Computed values

formula	symmetry	system	theory	remark	result
diffusion of the interstitial B along the (114)[1-10] symmetric tilt grain boundary in C11b WSi2	-	-	r2SCAN	not checked against measurements	barrier height for diffusive migration along [1-10] 1.74 eV; barrier height for diffusive migration along [22-1] 1.74 eV; lowest activation energy for migration along the boundary minus that in the bulk 0.02 eV; migration barrier in the easiest direction minus the bulk's, plus the segregation energy -1.82 eV
missing O atom with N added, near the boundary of amorphous HfO2 on amorphous In2O3	-	1.3 Å into the amorphous In2O3 from interface 1	HISS	one site in one model; shallow levels aren't counted; the passivant doesn't stay bonded at the defect; the defect moves or rebonds away from this site; includes a wider rearrangement of the stack; a more oxidized form may be more stable	stable charge state at the a-In2O3 VBM 5 e
(Al, V)-codoped t-HfO2 (P42/nmc) with dopants on 3.12% and 3.12% of cation sites, respectively	-	stress-free, one quasi-random Hf30AlVO64 cell	r2SCAN	the same calculation in r2SCAN+rVV10 missed its lab check; the tetragonal cell is distorted, and is tetragonal only on average	E − E_Pca2_1 27.4 meV per formula unit
4H-SiC	P63mc	Cl on C's site, 4H polytype, hexagonal (h) C site, charge -1, no free-carrier scattering, 1e20 defects/cm³, averaged over directions	PBEsol (partly with r2SCAN force constants) + T-matrix and Boltzmann transport	the same calculation in r2SCAN missed its lab check on dopants that give free carriers; the defect's scattering is probably a little low; from a small supercell, whose images affect the defect strongly	κph at T = 200 K 336 W/m-K; κph at T = 400 K 134 W/m-K; κph at T = 600 K 89.9 W/m-K
IrAl	Pm-3m, No. 221	germanium at the iridium position (Ge_Ir)	r2SCAN	-	net Bader charge of germanium -0.84 e; μ(Ge) 0 μB; trace of the relaxation volume tensor 4.9 Å^3; closest Ge-Al contact 2.62 Å; closest Ge-Ir contact 3.00 Å
amorphous In-Zn oxide (In:Zn = 1:3)	-	Zn atom (bonded to 4 O; 2.50 Å from the defect) at an O vacancy (charge +2; the missing O was bonded to 2 In and 2 Zn; nearest metals Zn at 2.1 Å, Zn at 2.5 Å, In at 2.5 Å, Zn at 2.9 Å and In at 2.9 Å)	r2SCAN	such values missed their lab check; a learned potential made the glass; includes a lasting rearrangement of the glass	⁶⁷Zn C_Q 37.9 MHz; asymmetry ηQ of the quadrupole coupling tensor 0.43
interstitial O near the interface of amorphous HfO2 on amorphous InGaZn4O7	-	0.5 Å into the amorphous InGaZn4O7 from interface 1, bonded to 2 O at charge +2, bonded to 2 Hf + 1 Zn at charge -2	TASK	one site in one model; the glass itself may hold the carrier; includes a wider rearrangement of the stack; the defect moves or rebonds away from this site; the same calculation in HSE06 missed its lab check	0/-2 CTL referenced to the VBM of amorphous InGaZn4O7 0.90 eV
decomposition of adsorbed CCHCHCO to adsorbed CHCHC and adsorbed CO on the Ir(100) surface	-	-	rev-vdW-DF2	-	C···C distance in the TS, breaking bond 1.65 Å; magnitude of the TS imaginary frequency with the slab atoms held fixed 201 cm-1; net adsorbate charge at the transition state from Bader analysis -0.48 e; ZPE(TS) − ZPE(reactant state) -0.06 eV
magnesium fluoride	P4_2/mnm, No. 136	rutile-type structure, in shear on (010) along [001], other stresses relaxed	PBEsol	-	true shear stress at a shear strain of 38.5% 12.6 GPa; true shear stress at a shear strain of 40.2% 12.2 GPa; true shear stress at a shear strain of 42% 11.4 GPa
wurtzite aluminum nitride	P6_3mc, No. 186	complex formed by zirconium at the aluminum position and zirconium at the aluminum position (Zr_Al–Zr_Al), charge +1, spin 1/2, about Cs symmetry, nucleus: Al with 4 N at 1.86 to 1.91 Å, 3.11 Å from the atom with the most spin	HSE06	-	aluminum-27 nuclear quadrupole coupling eQV_zz/h -3.41 MHz; asymmetry of the EFG tensor 0.51; spin density integrated over the atom's Voronoi cell 0.058 electrons; p-orbital spin population in the atom's PAW sphere 0.004 electrons; d contribution to the site's PAW-sphere spin magnetisation 0.007 electrons
a shorted capacitor of polar (Pca21) ZrO2 (111) between Ru(0001) electrodes	-	6 cation planes thick, hcp Ru strained to fit the film, abrupt single-domain model, polarization counted from cubic fluorite, with 1/2 O added and 1/2 H added for each outermost cation at its top interface, polarized toward the top interface	LDA on r2SCAN+rVV10 geometries	not checked against measurements	top-interface n-type SBH change from its stoichiometric value 0.41 eV
polar orthorhombic (Pca21) Hf0.5Zr0.5O2 with Sr on 3.12% of the cation sites and compensating vacancies on 1.56% of the O sites	-	(111) film at +2% biaxial strain, one quasi-random Zr16Hf15SrO63 cell, lowest unconstrained path found for polarization reversal in 32 formula units	r2SCAN+rVV10	-	transition-state cell volume normalised by the number of cation sites 34.11 Å^3; calculated bandgap energy (at the transition state) 4.48 eV
SiH4* decomposition to SiH3* and H* on the (321) face of molybdenum carrying 1.8 acetylacetonate groups per square nanometer	-	1.67 nm² cell, acac: acetylacetonate	harmonic transition-state theory on r2SCAN+rVV10//rev-vdW-DF2	the same calculation in rev-vdW-DF2 missed its lab check on clean surfaces' barriers; an adsorbed state may be short-lived; it may split as it lands; the layer has a lower arrangement that the search missed	200 °C forward rate constant, log10(k/s⁻¹) 12.4; 300 °C forward rate constant, log10(k/s⁻¹) 12.5; 400 °C forward rate constant, log10(k/s⁻¹) 12.6
Ru(hfac)2(CO)2 adsorbed on Ru(0001) precovered with 0.6 hfac per nm²	-	1.59 nm² cell, hfac: hexafluoroacetylacetonate	r2SCAN+rVV10//rev-vdW-DF2	the same calculation in rev-vdW-DF2 missed its lab check on clean surfaces; an adsorbed state may be short-lived	ΔE_ads (negative for stable adsorption) -4.45 eV; ΔΔE_ads vs. clean surface (positive = weaker binding) 0.01 eV
zincblende SiGe	F-43m, No. 216	complex formed by a silicon vacancy and antimony at the silicon position (V_Si–Sb_Si), an ordered alloy, net spin 2 μB at charge -1 and 1 μB at charge -2	DD-r2SCAN	the same atoms are lower as another defect; the spin is unsure; it has rearranged away from the named sites; such values missed their lab check	ΔE_rel at q = -2, initial geometry q = -1 0.54 eV
protolysis reaction AlH(CH3)2(g) + HN(CH3)2(g) → Al(N(CH3)2)(CH3)2(g) + H2(g)	-	-	ωB97X-D3(BJ)	-	entropy of activation at 298 K with respect to the free reactants (singlet channel, 1 bar standard state) -172.8 J/(mol K); ΔZPE‡ (singlet, relative to separated reactants) -5.2 kJ/mol
β-phase Ga2O3(010) surface after hydroxylation, with areal densities of 5.8 nm⁻² for terminal OH and 5.8 nm⁻² for bridging OH	-	reaction O-Ga(NMe2)2* + H2O → O-Ga(NMe2)(OH)* + HNMe2 (co-reactant's ligand exchange; following O-H* + Ga(NMe2)3 → O-Ga(NMe2)2* + HNMe2; the grafted Ga is bonded to one O and one OH of the surface), 1.37 nm² cell	RPBE//r2SCAN+rVV10	r2SCAN+rVV10 missed its lab check on barriers; a higher saddle may lie on the way; the saddle covers only a later part of the step; the saddle covers only part of the step	Eb,rev referenced to the adsorbed products 0.53 eV
originally adsorbate-free (111) facet of bixbyite Y2O3 after an uptake of 9.3 HBr per nm²	-	1.94 nm² cell	rev-vdW-DF2//r2SCAN+rVV10	a rebuilt layer, which a real surface needn't reach	change in vacuum level on surface modification, aligned to the potential in the slab interior 1.17 eV
wurtzite gallium(III) nitride	-	complex formed by a nitrogen vacancy and iron at the gallium position (V_N–Fe_Ga), net spin 4 μB at charge +2 and 5 μB at charge +1	r2SCAN	such energies were too low in their lab check	vertical photoluminescence energy for electron capture at charge +2 1.36 eV; vertical optical transition energy for hole ionization at q = +2 1.01 eV
interstitial oxygen close to the interface of o-Hf0.5Zr0.5O2(100) with amorphous SiO2	-	1.2 Å into the amorphous SiO2 from interface 1, bonded to 1 O + 1 Si at charge +2, bonded to 1 Hf + 1 Si at charge -2	TASK	one site in one model; a metastable level in HSE06; the same calculation in HSE06 missed its lab check	(0/-1) charge transition level above the VBM of orthorhombic Hf0.5Zr0.5O2 1.83 eV
In-Ga-O in the amorphous phase (In:Ga at. ratio 1:5)	-	O atom (bonded to 3 Ga; to 2 Ga without the defect; 3.94 Å from the defect) at interstitial H (charge +1; as a hydroxyl; nearest metals Ga at 2.3 Å, Ga at 2.5 Å, Ga at 2.6 Å, Ga at 3.0 Å and Ga at 3.2 Å)	HSE06 on r2SCAN geometries	such values missed their lab check; a learned potential made the glass	¹⁷O C_Q 5.74 MHz
interstitial H in amorphous In-Si-O with an In/Si atomic ratio of 5/1	-	155-atom sample no. 2, Fermi level at the conduction band minimum, against ½H2	HISS	a learned potential made the glass; the activation energy is too high, to judge by measurements on In-Ga-Zn oxides	formation energy of the most stable site plus percolation barrier for migration, charge +1 0.19 eV
molybdenum disilicide	I4/mmm, No. 139	vanadium diffusing by the vacancy mechanism, on Mo's site, paired with a vacancy of Mo	RPBE on r2SCAN geometries	not checked against measurements; may not be converged with the cell's size	Eb(solute–vacancy), with Eb > 0 for attraction 0.01 eV
In-Ga-O in the amorphous phase (In:Ga at. ratio 1:1)	-	O atom (bonded to 2 In and 1 Ga; 3.35 Å from the defect) at an O vacancy (charge 0; the missing O was bonded to 1 In and 2 Ga; nearest metals In at 1.5 Å, Ga at 1.8 Å, Ga at 2.5 Å, Ga at 3.0 Å and Ga at 3.6 Å)	r2SCAN	such values missed their lab check; a learned potential made the glass	¹⁷O C_Q 4.19 MHz; asymmetry ηQ of the quadrupole coupling tensor 0.55
Ga-Zn-O in the amorphous phase (Ga:Zn at. ratio 5:1)	-	Ga atom (neighbours O at 1.87, 1.87, 1.88 and 1.91 Å; nearest metal Ga at 3.06 Å; 4.56 Å from the defect) at an O vacancy holding one H (charge 0; as H on metal; the missing O was bonded to 2 Ga and 1 Zn; nearest metals Ga at 1.8 Å, Zn at 2.0 Å, Ga at 2.2 Å, Ga at 2.6 Å and Ga at 2.8 Å)	LAK on r2SCAN geometries	a learned potential made the glass; it may ionize in a larger cell; this form is never the stable one in HSE06	integrated s spin density within the atom's PAW sphere 0.011 electrons; p-orbital spin population in the atom's PAW sphere 0.006 electrons; l = 2 spin population in the atom's PAW augmentation sphere 0.002 electrons
dinickel silicide	Pnma, No. 62	Ge_i migration, axes b < a < c	PBEsol on r2SCAN geometries	not checked against measurements	energy barrier for migration parallel to [010] 1.21 eV; migration barrier in all three dimensions 1.39 eV; solution energy at the highest saddle point, relative to bulk Ge 5.27 eV; E_int − E_min, with E_int for the true interstitial and E_min for the lowest-energy form, on a host site 0.41 eV; diffusion barrier between interstitial sites, excluding paths that rest on a host atom's site 0.79 eV
O vacancy near the a-Al2O3/SnO(001) interface	-	1.1 Å into the amorphous Al2O3 from interface 1	r2SCAN+rVV10	one site in one model; one charge is only metastable; the same calculation in HSE06 missed its lab check	Fermi level position above the SnO VBM where the stable charge state changes between +1 and 0 -0.69 eV
V_As defect in the vicinity of the interface between Al2O3 and the In-terminated (001) surface of InAs	-	2.0 Å into the InAs from interface 1, the upper cation-terminated (001) face of InAs against Al2O3, at a site bonded to 4 In	HSE06	one site in one model; a metastable level; a nearby site is lower; a lower state of another sort isn't counted; includes a wider rearrangement of the stack; the defect moves or rebonds away from this site; not converged with the cell's size; this method missed its lab check	Fermi level position above the InAs VBM where the stable charge state changes between +2 and +1 0.03 eV; energy from the +2/+1 defect transition level up to the InAs CBM 0.22 eV; +2/+1 CTL referenced to the VBM of amorphous Al2O3 2.37 eV; thermodynamic transition level (+2/+1), energy below the conduction band minimum of amorphous Al2O3 3.07 eV
O vacancy decorated with 2 H atoms near the (001) interface of monoclinic HfO2 on amorphous SiO2	-	2.5 Å into the monoclinic HfO2 from interface 1	HISS	one site in one model; the passivant doesn't stay bonded at the defect; its depth differs with its charge; the same calculation in HSE06 missed its lab check	defect level (+4/+2) measured from the valence band edge of monoclinic HfO2 2.55 eV
aqueous [Sn(C2HO4)(H2O)3]⁺	-	roughly square pyramidal, singlet, ligand bound by 2 carboxyl O, protonated at carboxyl O; ligand, in any protonation state: oxalate	B3LYP-D4/C-PCM with no outer waters	-	oxygen–hydrogen bond length for the most positive hydrogen 0.983 Å; zero point energy EZP 286.1 kJ/mol; tin coordination number (CN) 5
monoclinic HfO2	P21/c	C on O's site next to Ti on Hf's site, charge +1, spin 1/2, on the O site with 3 Hf at a mean 2.08 Å, about C1 symmetry, nucleus: Ti with 1 C at 1.96 Å and 6 O at 1.99 to 2.23 Å, part of the defect, 1.96 Å from the atom with the most spin	HSE06	transition-metal guests' couplings missed their lab check; this charge is never the stable one; much of the isotropic part may be the PAW potential's error; the orbital term is left out, and may be large	isotropic HFCC of titanium-47 2.34 MHz
sinoite (disilicon dinitride oxide)	-	complex formed by boron at the silicon position and aluminum at the silicon position (B_Si–Al_Si), charge -1, spin 1/2, about C1 symmetry, nucleus: N with 3 Si at 1.72 to 1.74 Å, 2.85 Å from the atom with the most spin	HSE06	-	¹⁴N principal hyperfine coupling constant (smallest in magnitude) 2.47 MHz; intermediate-magnitude principal value of the ¹⁴N hyperfine tensor 2.56 MHz; A(¹⁴N) principal value (largest in magnitude) 7.28 MHz; core-polarization contribution to the ¹⁴N isotropic hyperfine coupling constant -1.41 MHz